DFT results

Fe on In's site with added H near the interface of amorphous HfO2 on amorphous In2O3 (3.0 Å into the amorphous In2O3 from interface 1) was studied in HISS (remark: one site in one model; includes a wider rearrangement of the stack; involves a charge at which the stack's own anions bond to each other; not checked against measurements), where its trap energy ET − EV for the +4/+3 transition, with respect to the a-In2O3 valence band equals 1.25 eV, its trap energy ET − EV for the +4/+2 transition, with respect to the a-In2O3 valence band equals 1.83 eV and its trap energy ET − EV for the +3/+1 transition, with respect to the a-In2O3 valence band equals 1.85 eV.